With r²SCAN+rVV10, we obtain for the etch step F2(g) → F (on a further H) + F (on a further Si), with the surface's Si-H parted, which frees HF (the first reaction of F2 near the Si-Si back bond of (*Si)SiF3; once the site has reacted with 2 HF) on Si(111), with one H on each top Si atom (1.15 nm² cell) a zero-point correction to the reaction energy (from the separated reactants to the product) of 0.06 eV.